With r2SCAN+rVV10, we obtain for polar orthorhombic Hf₀.₅Zr₀.₅O₂ (space group 29) with a cation-site Ti fraction of 6.25% ((111)-oriented film at +3% epitaxial strain, biaxial, one Hf₁₅Zr₁₅Ti₂O₆₄ special quasirandom structure, uniform switching in which polar layers become spacers and vice versa) (remark: not checked against measurements; another path to the same state is lower) an energy barrier for polarization reversal of 32.9 meV per formula unit. With DFT-LDA, we obtain for GaN (wurtzite), In content 33.3% of cation sites ((0001) film, biaxial strain ε = -3%, one Ga₃₂In₁₆N₄₈ quasirandom cell, lowest-lying unconstrained +P to −P path found, 48 f.u.) (remark: not checked against measurements) an energy barrier for polarization reversal of 122.8 meV per formula unit. Calculations on polar orthorhombic ZrO₂ containing Si on 3.12% of cation sites and uncompensated V_O on 3.12% of O sites (zero pressure, single Zr₃₁SiO₆₂ SQS realization, uniform (no nucleation or domain walls) switching via Pbcm with through-plane O displacement past the cations) with HSE06 on r2SCAN+rVV10 geometries (remark: not checked against measurements) yield an energy barrier for polarization reversal of 161.5 meV per formula unit. Calculations on Pca2_1 Hf₀.₅Zr₀.₅O₂:(La,Ti) with 6.25% La and 3.12% Ti on the cation sublattice and 1.56% charge-compensating V_O on the O sublattice (σ = 0, Zr₁₅Hf₁₄La₂TiO₆₃ SQS (one configuration), lowest path found for P reversal of 32 f.u., no constraint on the path) with GGA-PBEsol (remark: not checked against measurements) yield an energy barrier for polarization reversal of 19.4 meV per formula unit. With r²SCAN, we obtain for Ba-substituted polar orthorhombic Hf₀.₅Zr₀.₅O₂ with Ba on 3.12% of cation sites and 1.56% of the O sites vacant to compensate it (σ = 0, Zr₁₆Hf₁₅BaO₆₃ SQS (one configuration), homogeneous P reversal through P4_2/nmc) (remark: not checked against measurements) an energy barrier for polarization reversal of 64.1 meV per formula unit, a total energy change on polarization reversal with the dopant configuration frozen of 48.5 meV per formula unit and a c-axis spontaneous polarization, half the polarization change on switching of 45.8 μC/cm². With DFT-LDA, we obtain for HfO₂ in space group Pca2₁ (No. 29) ((011) film, biaxial strain ε = 0%, lowest-lying unconstrained +P to −P path found, 32 f.u.) (remark: not checked against measurements) an energy barrier for polarization reversal of 55.5 meV per formula unit. Calculations on polar orthorhombic (Pca21) HfO2 with Fe on 6.25% of the cation sites and compensating vacancies on 1.56% of the O sites (stress-free, one quasi-random Hf30Fe2O63 cell, lowest unconstrained path found for polarization reversal in 32 formula units) with r2SCAN+rVV10 (remark: not checked against measurements) yield an energy barrier for polarization reversal of 45.5 meV per formula unit. Calculations on polar orthorhombic (Pca21) ZrO₂ with Gd on 3.12% of the cation sites and Nb on 3.12% of the cation sites (zero pressure, single Zr₃₀GdNbO₆₄ SQS realization, uniform (no nucleation or domain walls) switching via Pbcm with through-plane O displacement past the cations) with HSE06 on r2SCAN+rVV10 geometries (remark: not checked against measurements) yield an energy barrier for polarization reversal of 160.4 meV per formula unit. With HSE06 on r2SCAN+rVV10 geometries, we obtain for La-substituted polar orthorhombic Hf₀.₅Zr₀.₅O₂ with La on 6.25% of cation sites and 1.56% of the O sites vacant to compensate it ((001) epitaxial film, biaxial strain of -3%, alloy modelled by one Hf₁₅Zr₁₅La₂O₆₃ SQS, spatially uniform switching by oxygen transit through the metal planes, via Pbcm) (remark: not checked against measurements) an energy barrier for polarization reversal of 125.5 meV per formula unit. Calculations on Pca2_1 HfO₂:(Y,Si) with 12.5% Y and 6.25% Si on the cation sublattice and 3.12% charge-compensating V_O on the O sublattice (zero pressure, single Hf₂₆Y₄Si₂O₆₂ SQS realization, uniform (no nucleation or domain walls) switching via Pbcm with through-plane O displacement past the cations) with r²SCAN (remark: not checked against measurements; the polar phase is strongly distorted) yield an energy barrier for polarization reversal of 204.6 meV per formula unit, a total energy change on polarization reversal with the dopant configuration frozen of 33.2 meV per formula unit and a c-axis spontaneous polarization, half the polarization change on switching of 77.8 μC/cm². Calculations on polar orthorhombic Hf₀.₅Zr₀.₅O₂ (space group 29) with a cation-site Si fraction of 6.25% ((001)-oriented film at -2% epitaxial strain, biaxial, one Hf₁₅Zr₁₅Si₂O₆₄ special quasirandom structure, uniform switching in which polar layers become spacers and vice versa) with GGA-PBEsol (remark: not checked against measurements) yield an energy barrier for polarization reversal of 34.2 meV per formula unit, a total energy change on polarization reversal with the dopant configuration frozen of -0.8 meV per formula unit and a c-axis spontaneous polarization, half the polarization change on switching of 49.3 μC/cm². Calculations on polar orthorhombic (Pca21) Hf0.5Zr0.5O2 with Ge on 6.25% of the cation sites and uncompensated vacancies on 3.12% of the O sites (stress-free, one quasi-random Hf15Zr15Ge2O62 cell, uniform polarization reversal with the polar and spacer layers swapping roles) with GGA-PBEsol (remark: not checked against measurements) yield an energy barrier for polarization reversal of 56.5 meV per formula unit, a total energy change on polarization reversal with the dopant configuration frozen of 38.9 meV per formula unit and a c-axis spontaneous polarization, half the polarization change on switching of 44.5 μC/cm². Calculations on wurtzite Al0.67Sc0.33N with La on 16.7% of the cation sites ((0001) film at +1% biaxial strain, one quasi-random Al24Sc16La8N48 cell, lowest unconstrained path found for polarization reversal in 48 formula units) with r²SCAN (remark: not checked against measurements) yield an energy barrier for polarization reversal of 26.0 meV per formula unit. With r2SCAN+rVV10, we obtain for polar orthorhombic (Pca21) Hf0.5Zr0.5O2 with La on 3.12% of the cation sites and Ta on 3.12% of the cation sites (stress-free, one quasi-random Hf15Zr15LaTaO64 cell, uniform polarization reversal through the tetragonal structure) (remark: not checked against measurements) an energy barrier for polarization reversal of 56.6 meV per formula unit, a total energy change on polarization reversal with the dopant configuration frozen of -3.3 meV per formula unit and a c-axis spontaneous polarization, half the polarization change on switching of 52.8 μC/cm². Calculations on polar orthorhombic ZrO₂ (space group 29) with a cation-site Ce fraction of 6.25% ((111)-oriented film at -2% epitaxial strain, biaxial, one Zr₃₀Ce₂O₆₄ special quasirandom structure, uniform switching in which polar layers become spacers and vice versa) with r2SCAN+rVV10 (remark: not checked against measurements) yield an energy barrier for polarization reversal of 22.2 meV per formula unit, a total energy change on polarization reversal with the dopant configuration frozen of 0.0 meV per formula unit, a c-axis spontaneous polarization, half the polarization change on switching of 53.8 μC/cm² and a spontaneous polarization along the film normal of 32.1 μC/cm². With r2SCAN+rVV10, we obtain for wurtzite AlN with 8.33% Ca and 8.33% Ti on the cation sublattice (σ = 0, Al₄₀Ca₄Ti₄N₄₈ SQS (one configuration), lowest path found for P reversal of 48 f.u., no constraint on the path) (remark: not checked against measurements) an energy barrier for polarization reversal of 80.6 meV per formula unit.